r2SCAN gives a (10-12)-oriented hexagonal AuCaP surface (P6_3/mmc, no. 194) (AuP termination above 2 Ca) a work function of 3.35 eV.

r2SCAN predicts that the (10-11) surface of BaNi2Ga (R-3m) (ending in Ga over Ni) has a work function of 3.94 eV.